Formula, Symmetry, experiment, Theory, Enthalpy of formation [eV per atom]
beta-manganese monoboride, -, "formation enthalpy -75.3 kJ/mol (orthorhombic, 298.15 K)", optB86b-vdW, -0.51
matlockite-type BaClF, P4/nmm, -, SCAN, -3.66